DFT results

MnNiF₄ in Cmmm by hybrid DFT (HSE06) -> highest spin magnetic moment among all atomic sites 4.619 μB
MnFePt in Fmm2, -1.5% uniaxial strain along [001] by DFT (PBE) (remark: doubtful: the cell may not be fully relaxed) -> highest spin magnetic moment among all atomic sites 2.555 μB, applied uniaxial stress (σ > 0 for tension) -2.487 GPa
FeZn₅O₆ in Cm by hybrid DFT (HSE06) -> highest spin magnetic moment among all atomic sites 3.312 μB
Sc₆Cr₁₆Au₇ in Fm3̄m by DFT (PBE) -> highest spin magnetic moment among all atomic sites 3.060 μB
Rb₂MnTe₂ in Ibam by PBEsol+U -> highest spin magnetic moment among all atomic sites 4.466 μB
HfTi₂VO₈ in P2, +2% uniaxial strain along [010] by DFT (PBE) -> highest spin magnetic moment among all atomic sites 0.884 μB
GdAg₂TlS₃ in Pnma by PBE+U -> highest spin magnetic moment among all atomic sites 6.860 μB
La₃YV₄O₁₆ in C222 by DFT (r2SCAN) -> highest spin magnetic moment among all atomic sites 0.000 μB
V2MnO3F3 in Pmn21 by PBE+U -> highest spin magnetic moment among all atomic sites 4.460 μB
RbMnZn₃F₉ in P6̄c2 by DFT (r2SCAN) -> highest spin magnetic moment among all atomic sites 4.630 μB
Hf4Ni3Sb2As6 in P-4m2 by DFT (PBE) -> highest spin magnetic moment among all atomic sites 0.000 μB
Li₂VCrO₄ in C2/m, +1.5% uniaxial strain along [001] by DFT (PBE) -> highest spin magnetic moment among all atomic sites 2.620 μB, strain energy per atom 1.137 meV per atom, applied uniaxial stress (σ > 0 for tension) 3.133 GPa
CoNi₂OF₄ in Cmc2₁ by DFT (r2SCAN) -> highest spin magnetic moment among all atomic sites 2.730 μB
Lu₂Co₁₂Ge₇ in P6̄ by DFT (PBE) -> highest spin magnetic moment among all atomic sites 0.560 μB
VAlO₃ in R32 by hybrid DFT (HSE06) -> highest spin magnetic moment among all atomic sites 1.880 μB
RbMn₃TaO₉ in P6̄c2 by PBE+U -> highest spin magnetic moment among all atomic sites 3.150 μB
Mn₂V₂CrO₈ in Cmce by PBE+U -> highest spin magnetic moment among all atomic sites 4.580 μB
Co₅CrO₈ in R3̄m by DFT (r2SCAN) -> highest spin magnetic moment among all atomic sites 2.810 μB
Mn3TeO6 in R-3, -2.25% biaxial strain in the (11-20) plane, other dimensions held by DFT (r2SCAN) (remark: not the ground state) -> highest spin magnetic moment among all atomic sites 4.526 μB, strain energy per atom 13.13 meV per atom, mean biaxial stress (tension positive) -7.818 GPa
VCuCl2F in C2/m, at 6 GPa by BLYP -> highest spin magnetic moment among all atomic sites 2.597 μB
NaCrV₂O₆ in Cmm2 by DFT (r2SCAN) -> highest spin magnetic moment among all atomic sites 3.040 μB
CuZrWO₆ in P4₂nm, -1% biaxial strain in the (110) plane by DFT (PBEsol) -> highest spin magnetic moment among all atomic sites 0.624 μB, mean biaxial stress (tension positive) -4.168 GPa
Mn3IrAl3Sn in P-6m2, -2.4% biaxial strain in the (0001) plane by DFT (PBE) -> highest spin magnetic moment among all atomic sites 1.851 μB, strain energy per atom 18.30 meV per atom, mean biaxial stress (tension positive) -9.156 GPa
cubic Gd₂O₃ by PBE0 -> highest spin magnetic moment among all atomic sites 6.882 μB